Calculated properties

At the r²SCAN level, NpAm(PO4)2 (P-1) shows a DOS at the Fermi level (SOC included) of 0.65 per eV per atom.
At the HSE06 level, rhombohedral CuSiAsS (R3m) shows a computed smallest direct gap of 1.26 eV and a computed band gap including spin-orbit coupling of 0.99 eV.
At the r²SCAN level, CoGe (Pnma) shows a magnetic moment of 0.0 μB/atom.
At the r2SCAN shifted to the HSE06 gap level, BaGeV2O8 (C2/m) shows an optical absorption edge at 1 μm⁻¹ (direct transitions only) of 5.00 eV, a computed absorption onset energy minus bandgap of 0.33 eV, an optical absorption edge at 10 μm⁻¹ (direct transitions only) of 5.09 eV, an optical absorption coefficient for vertical transitions at a wavelength of 589 nm of 0.00 per μm and an ideal solar cell efficiency for a 0.5 μm thick absorber with direct absorption only of 0.0 %.
At the r²SCAN level, hexagonal InAu2Ba (P63/mmc) shows an imaginary part of the interband dielectric function at 3 eV of 5.1 and an imaginary part of the interband dielectric function at 5 eV of 5.1.
According to r²SCAN, orthorhombic Zn4AgPd3 (Pmmm) has an electric field gradient (EFG) V_zz at silver nuclei of -1.30 ×10²¹ V/m² and an Ag-site field-gradient asymmetry parameter of 0.40.
According to r²SCAN, orthorhombic Al2BaGe2 (Pnma) has a volume-specific absorption cross-section σ_abs/V of a small sphere in H₂O (400–700 nm) of 6.6 μm²/μm³ and a volume-specific absorption cross-section σ_abs/V of a small sphere in H₂O (700–1350 nm) of 1.2 μm²/μm³.
According to r2SCAN+rVV10, orthorhombic TaCs3Te2S2 (Fmm2) has a minimum tantalum–sulfur bond distance d_min of 2.24 Å, a minimum tantalum–tellurium bond distance d_min of 2.65 Å and a minimum cesium–sulfur bond distance d_min of 3.44 Å.
At the r2SCAN+U level, monoclinic PuO6S (P21/c) shows an E_VBM − E_VBM(opposite spin) of 0.01 eV and an opposite-spin conduction band edge above the CBM of 0.29 eV.
According to r²SCAN, tetragonal Ga2Ni5Mn (I4/mmm) has an incompressibility of 177 GPa.
According to r²SCAN, monoclinic RuPS (P21) has a hydrostatic pressure coefficient of the energy gap of 2.0 meV/GPa, a computed dE_g/d ln V of -0.35 eV, a computed dE_g^dir/d ln V of -1.66 eV and a bulk modulus of 179 GPa.
At the r²SCAN level, orthorhombic WTi (Cmmm) shows an incompressibility of 199 GPa.